Computed values

PBEsol+DMFT gives Sn substituting for Cr in AlB2-type CrB2 (P6/mmm) (5.56% Sn) a maximum long-time d-shell magnetic moment in the paramagnetic phase of 1.278 Bohr magnetons and a highest instantaneous on-site magnetic moment of the d electrons of 2.260 Bohr magnetons.